DFT results

RuNb3 (P4/mmm) by PET-OMAD-S (machine-learned potential) => incompressibility 188 GPa
InMgZr2 (Pmmm) by PBEsol => incompressibility 88 GPa
SnTi2GeO8 (Cmmm) by r²SCAN => incompressibility 228 GPa
AuZr6P2 (P-62m) by PET-OMat-S (machine-learned potential) => incompressibility 126 GPa